AgLiO<sub>6</sub>Pa<sub>2</sub> (R3, No. 146) was studied in HSE06, where its calculated direct gap E<sub>g</sub>^dir equals 4.54 eV, its calculated band gap in the presence of spin-orbit coupling equals 4.06 eV and its calculated min. direct gap (incl. SOC) equals 4.35 eV. Within r2SCAN, Ge<sub>2</sub>Ru<sub>3</sub>SiZr<sub>3</sub> (P-62m, No. 189) is found to have a bare plasma frequency ω<sub>pl</sub> of 3.94 eV, a square root of the mean-square Fermi velocity of 4.80 ×10⁵ m/s, a bulk resistivity × electron mean free path of 16.1 ×10⁻¹⁶ Ω m², an ω<sub>p</sub>,min of 1.87 eV, a ħω_p (max) of 6.28 eV and a product of bulk resistivity and mean free path (ρ<sub>0λ</sub>) along the optimal axis of 6.81 ×10⁻¹⁶ Ω m². S<sub>5</sub>Sr<sub>6</sub> (C2/m, No. 12) was studied in r2SCAN+rVV10, where its pressure coefficient of the band gap dE_g/dP equals -35.3 meV/GPa, its calculated V(dE_g/dV) equals 1.58 eV, its calculated volume deformation potential of the minimum direct band gap equals 1.72 eV and its inverse volume compressibility equals 44.9 GPa. Within r2SCAN, CoCrIr<sub>2</sub> (Cmcm, No. 63) is found to have an electron occupation of the 3d subshell per chromium atom of 5.0, a barycentre of the filled part of the Cr 3d band referenced to the Fermi energy of -2.63 eV, an electron occupation of the 3d subshell per cobalt atom of 7.6, a barycentre of the filled part of the Co 3d band referenced to the Fermi energy of -3.03 eV, an electron occupation of the 5d subshell per iridium atom of 8.0 and a barycentre of the filled part of the Ir 5d band referenced to the Fermi energy of -3.71 eV.